According to SCAN, SrAg5 in F-43m (remark: doubtful: it includes the strain energy of another functional's geometry) has a formation energy of -0.16 eV/atom.
According to HSE06, Ba2TaO4 in I4/mmm (at 4 GPa) has a density of states within about 0.2 eV of the Fermi level of 0.236 states/eV per atom.
At the PBEsol level, KMg4As3 in R-3m shows a lowest optical phonon at the zone centre (negative if imaginary) of 66.79 cm⁻¹.
At the PBEsol level, Hf4CN in Cmmm shows a lowest optical phonon at the zone centre (negative if imaginary) of 45.10 cm⁻¹, an electron-phonon coupling constant λ of 0.339 and an electrons' mean free path at 300 K of 6.321 nm.